First-principles data

| Formula | Symmetry | System | Functional | Remark | Result |
|---|---|---|---|---|---|
| IrNi5 | Amm2 | - | TPSS | - | calculated E_gap 0.00 eV |
| Ag8Ge | I4/mmm | (100) surface, 17.2 Å film | DFT-LDA | doubtful: it includes the strain energy of another functional's geometry | surface energy per unit area 1.29 J/m^2 |
| Fe2PtCo4Ni2 | C2/m | - | MACE-MPA-0 (machine-learned potential) | - | formation enthalpy -0.03 eV per atom |
| Ge2O3 | - | sheet | r²SCAN | - | EA 1.93 eV |